First-principles data

Q: What does r²SCAN+rVV10 give for polar orthorhombic (Pca21) Hf0.5Zr0.5O2 with Ge on 3.12% of the cation sites and uncompensated vacancies on 3.12% of the O sites (stress-free, one quasi-random Zr16Hf15GeO62 cell)?
A: The ECN(O) is 3.4 and the average bond length lav of O is 2.130 Å.

Task: estimate the r²SCAN+rVV10 result for polar Pca2₁ Hf0.5Zr0.5O2 containing La on 6.25% of cation sites together with compensating O-site vacancies on 1.56% of O sites ((001) film, biaxial strain ε = +2%, one quasi-random cation arrangement in a Hf15Zr15La2O63 cell).
Answer: ECN(O) 3.2 and average bond length lav of O 2.152 Å

Q: What does r²SCAN+rVV10 give for polar orthorhombic HfO2 whose cation sites are 12.5% Al and 6.25% Ce, with 3.12% of the O sites vacant to compensate (zero stress, one Hf26Al4Ce2O62 special quasirandom structure (SQS))?
A: The ECN(O) is 3.2 and the average bond length lav of O is 2.092 Å.

Task: estimate the r²SCAN+rVV10 result for polar orthorhombic ZrO2 whose cation sites are 6.25% Gd and 6.25% Sc, with 3.12% of the O sites vacant to compensate (zero stress, one Zr28Gd2Sc2O62 special quasirandom structure (SQS)) (remark: a more distorted form of the stress-free polar phase is lower).
Answer: ECN(O) 3.4 and average bond length lav of O 2.145 Å

Q: What does r²SCAN+rVV10 give for polar Pca2₁ Hf0.5Zr0.5O2 containing Sb on 18.8% of cation sites together with compensating O-site vacancies on 4.69% of O sites (zero stress, one Hf13Zr13Sb6O61 special quasirandom structure (SQS))?
A: The ECN(O) is 3.2 and the average bond length lav of O is 2.128 Å.

Task: estimate the r²SCAN+rVV10 result for wurtzite Al0.75Sc0.25N with O on 6.25% of the anion sites and compensating vacancies on 2.08% of the cation sites ((0001) film at +1% biaxial strain, one quasi-random Al35Sc12N45O3 cell).
Answer: ECN(O) 2.7 and average bond length lav of O 1.877 Å

Task: estimate the r²SCAN+rVV10 result for germanium-doped tetragonal Hf0.5Zr0.5O2 (P42/nmc) with 6.25% of cation sites taken by Ge and 3.12% of O sites empty without charge compensation (zero stress, one Hf15Zr15Ge2O62 special quasirandom structure (SQS)).
Answer: ECN(O) 3.2 and average bond length lav of O 2.127 Å

Q: What does r²SCAN+rVV10 give for the nonpolar orthorhombic Pbcn polymorph of HfO2 in which Gd occupies 6.25% and Ti occupies 3.12% of the metal sites while vacancies on 1.56% of the O sites maintain electroneutrality (zero stress, one Hf29Gd2TiO63 special quasirandom structure (SQS))?
A: The ECN(O) is 2.8 and the average bond length lav of O is 2.077 Å.

Task: estimate the r²SCAN+rVV10 result for non-polar orthorhombic (Pbcn) HfO2 with La on 6.25% of the cation sites and Ta on 6.25% of the cation sites (stress-free, one quasi-random Hf28La2Ta2O64 cell).
Answer: ECN(O) 2.8 and average bond length lav of O 2.081 Å

Task: estimate the r²SCAN+rVV10 result for polar orthorhombic (Pca21) Hf0.5Zr0.5O2 with Sn on 18.8% of the cation sites (stress-free, one quasi-random Hf13Zr13Sn6O64 cell).
Answer: ECN(O) 3.3 and average bond length lav of O 2.129 Å

Q: What does r²SCAN+rVV10 give for tetragonal (P42/nmc) Hf0.5Zr0.5O2 with Ga on 6.25% of the cation sites and F on 3.12% of the anion sites (stress-free, one quasi-random Hf15Zr15Ga2O62F2 cell)?
A: The ECN(O) is 3.2, the average bond length lav of O is 2.116 Å, the ECN(F) is 2.5 and the average bond length lav of F is 2.181 Å.

Q: What does r²SCAN+rVV10 give for Ce-substituted Hf0.5Zr0.5O2 (monoclinic, P21/c) with a Ce cation fraction of 6.25% (film constrained in plane to the (001) net of the polar phase, biaxially strained by +2%, own lowest-energy orientation, alloy modeled by one Hf15Zr15Ce2O64 SQS)?
A: The ECN(O) is 3.4 and the average bond length lav of O is 2.142 Å.

Q: What does r²SCAN+rVV10 give for tetragonal (P42/nmc) ZrO2 co-doped with La on 12.5% and Ti on 6.25% of the cation sites, with compensating vacancies on 3.12% of the O sites (zero stress, one Zr26La4Ti2O62 special quasirandom structure (SQS)) (remark: the tetragonal cell is distorted, and is tetragonal only on average)?
A: The ECN(O) is 3.2 and the average bond length lav of O is 2.148 Å.

Task: estimate the r²SCAN+rVV10 result for Al-doped tetragonal (P42/nmc) Hf0.5Zr0.5O2 with Al on 6.25% of cation sites and compensating vacancies on 1.56% of O sites (film constrained in plane to the (111) net of the polar phase, biaxially strained by 0%, own lowest-energy orientation, alloy modeled by one Hf15Zr15Al2O63 SQS) (remark: the tetragonal cell is distorted, and is tetragonal only on average).
Answer: ECN(O) 3.1 and average bond length lav of O 2.108 Å

Task: estimate the r²SCAN+rVV10 result for tetragonal (P42/nmc) HfO2 co-doped with 12.5 at.% La and 6.25 at.% Mo (cation basis) (zero stress, one Hf26La4Mo2O64 special quasirandom structure (SQS)) (remark: the tetragonal cell is distorted, and is tetragonal only on average).
Answer: ECN(O) 3.0 and average bond length lav of O 2.110 Å

Task: estimate the r²SCAN+rVV10 result for tetragonal (P42/nmc) HfO2 with La on 12.5% of the cation sites and Ta on 12.5% of the cation sites (stress-free, one quasi-random Hf24La4Ta4O64 cell) (remark: the tetragonal cell is distorted, and is tetragonal only on average).
Answer: ECN(O) 3.1 and average bond length lav of O 2.126 Å

Task: estimate the r²SCAN+rVV10 result for polar orthorhombic (Pca21) ZrO2 with In on 3.12% of the cation sites and Ta on 3.12% of the cation sites (stress-free, one quasi-random Zr30InTaO64 cell).
Answer: ECN(O) 3.4 and average bond length lav of O 2.142 Å

Task: estimate the r²SCAN+rVV10 result for Na and Al co-doped wurtzite ZnO (8.33% and 8.33% of cation sites, respectively) (zero stress, one Zn40Na4Al4O48 special quasirandom structure (SQS)).
Answer: ECN(O) 3.7 and average bond length lav of O 1.944 Å

Q: What does r²SCAN+rVV10 give for antipolar orthorhombic (Pbca) ZrO2 with Al on 6.25% of the cation sites, Sc on 6.25% of the cation sites and compensating vacancies on 3.12% of the O sites (stress-free, one quasi-random Zr28Al2Sc2O62 cell)?
A: The ECN(O) is 3.3 and the average bond length lav of O is 2.121 Å.

Task: estimate the r²SCAN+rVV10 result for tetragonal (P42/nmc) ZrO2 with Al on 6.25% of the cation sites and Ta on 6.25% of the cation sites (stress-free, one quasi-random Zr28Al2Ta2O64 cell).
Answer: ECN(O) 3.0 and average bond length lav of O 2.095 Å

Task: estimate the r²SCAN+rVV10 result for zinc blende GaN with Be on 4.17% of the cation sites and O on 4.17% of the anion sites (stress-free, one quasi-random Ga46Be2N46O2 cell).
Answer: ECN(O) 3.8 and average bond length lav of O 1.993 Å

Q: What does r²SCAN+rVV10 give for monoclinic ZrO2 of space group P21/c doped with Gd (6.25% of cation sites) and Ce (3.12% of cation sites), compensated by vacancies on 1.56% of O sites (zero stress, one Zr29Gd2CeO63 special quasirandom structure (SQS))?
A: The ECN(O) is 3.4 and the average bond length lav of O is 2.151 Å.

Q: What does r²SCAN+rVV10 give for polar Pca2₁ Hf0.5Zr0.5O2 containing Gd on 6.25% of cation sites together with compensating O-site vacancies on 1.56% of O sites (film constrained in plane to the (111) net of the polar phase, biaxially strained by 0%, own lowest-energy orientation, alloy modeled by one Hf15Zr15Gd2O63 SQS)?
A: The ECN(O) is 3.4 and the average bond length lav of O is 2.141 Å.

Q: What does r²SCAN+rVV10 give for Ca-doped monoclinic Hf0.5Zr0.5O2 (P21/c) with Ca on 3.12% of cation sites and charge-compensating vacancies on 1.56% of O sites (film constrained in plane to the (001) net of the polar phase, biaxially strained by +1%, own lowest-energy orientation, alloy modeled by one Zr16Hf15CaO63 SQS)?
A: The ECN(O) is 3.4 and the average bond length lav of O is 2.141 Å.